Calculated properties

| Compound | System | Theory | Remark | Result |
|---|---|---|---|---|
| single-silanol-terminated (101) surface of α-cristobalite SiO2 with a hydroxyl density of 4.9 nm⁻² | etch step H(g) → H (on the site's own Si), with the surface's Si-C parted (the first reaction of H• near the Si-O back bond of (*CH2)2(*O)SiF; CH2 in place of two of the site's O neighbours), A_cell = 1.63 nm² | transition-state theory on HSE06-D3(BJ)//r²SCAN+rVV10 with a ωB97M-V cluster correction | r2SCAN+rVV10 missed its lab check on barriers; another bond may react more easily; semilocal DFT tends to lower or remove radicals' barriers | log10 of the rate of crossing the barrier in s⁻¹ (from the gas at 1 Torr, per free site, 25 °C) -11.3; log10 of the rate of crossing the barrier in s⁻¹ (from the gas at 1 Torr, per free site, 250 °C) -4.4; log10 of the rate of crossing the barrier in s⁻¹ (from the gas at 1 Torr, per free site, 600 °C) -0.8 |
| Si3N4 (amorphous, surface NH2: 4.3 nm⁻², surface NH: 4.3 nm⁻²) | etch step (*N)2(*NH)Si(NH2) + HF(g) → (*N)(*NH)SiF(NH2) + *NH (HF breaking the Si-N back bond (to *N)), surface Si with pre-reaction bonds to N of 1.71, 1.71, 1.81 and 1.85 Å, of which the 1.85 Å one breaks, lateral cell area 1.16 nm² | transition-state theory on HSE06-D3(BJ)//r²SCAN+rVV10 | r2SCAN+rVV10 missed its lab check on barriers; a higher saddle may lie on the way; its edge-sharing tetrahedra may be unusually reactive; one patch of a glass that a learned potential made; one site of one small amorphous model; the surface is metastable, as it has a lower form | log10 of the rate of crossing the barrier in s⁻¹ (from the gas at 1 Torr, per free site, 250 °C) -3.1; log10 of the rate of crossing the barrier in s⁻¹ (from the gas at 1 Torr, per free site, 600 °C) -0.7; log10 of the rate constant of crossing the barrier in s⁻¹ (from the adsorbed state, 25 °C) -11.8; log10 of the rate constant of crossing the barrier in s⁻¹ (from the adsorbed state, 250 °C) -1.1; log10 of the rate constant of crossing the barrier in s⁻¹ (from the adsorbed state, 600 °C) 4.5 |
| Si0.5Ge0.5(100) fully covered by OH–Si–Ge–H dimers, with the adsorbates on alternating sides of the row | etch step (*GeH)(*Si)2Si(OH) + HF(g) → (*GeH)(*Si)2SiF + H2O(g) (HF replacing OH), scission of the 1.66 Å bond at the Si center initially coordinated by one O (1.66 Å), two Si (2.35, 2.36 Å) and one Ge (2.47 Å), 1.22 nm² cell | transition-state theory on rev-vdW-DF2//r²SCAN+rVV10 | r2SCAN+rVV10 missed its lab check on barriers; one random arrangement of the alloy | log10 of the rate of crossing the barrier in s⁻¹ (from the gas at 1 Torr, per free site, 250 °C) -1.7; log10 of the rate of crossing the barrier in s⁻¹ (from the gas at 1 Torr, per free site, 600 °C) -0.1; log10 of the rate constant of crossing the barrier in s⁻¹ (from the adsorbed state, 25 °C) -5.1; log10 of the rate constant of crossing the barrier in s⁻¹ (from the adsorbed state, 250 °C) 2.2; log10 of the rate constant of crossing the barrier in s⁻¹ (from the adsorbed state, 600 °C) 6.1 |
| H-terminated Ge(001)-(2×1) | reaction Ga(CH3)3(g) + H* → Ga(CH3)2* + CH4(g) (exchange with a surface group; the two bonds swap partners) at a surface Ge atom, in-plane supercell area 2.56 nm² | transition-state theory on ωB97M-V//r²SCAN+rVV10 | not checked against measurements | log10 of the rate of crossing the barrier in s⁻¹ (from the gas at 1 Torr, per free site, 300 °C) -5.9; log10 of the rate of crossing the barrier in s⁻¹ (from the gas at 1 Torr, per free site, 400 °C) -4.9; log10 of the rate of crossing the barrier in s⁻¹ (from the gas at 1 Torr, per free site, 500 °C) -4.1; log10 of the rate constant of crossing the barrier in s⁻¹ (from the adsorbed state, 300 °C) 1.5; log10 of the rate constant of crossing the barrier in s⁻¹ (from the adsorbed state, 400 °C) 3.0; log10 of the rate constant of crossing the barrier in s⁻¹ (from the adsorbed state, 500 °C) 4.2 |